First-principles data

HSE06 gives Ba₃CdSb₄Zn in No. 8 a formation energy referenced to the C2/m phases of Ba₃Zn₂Sb₄ and Ba₃Cd₂Sb₄ of 5.377 meV/atom.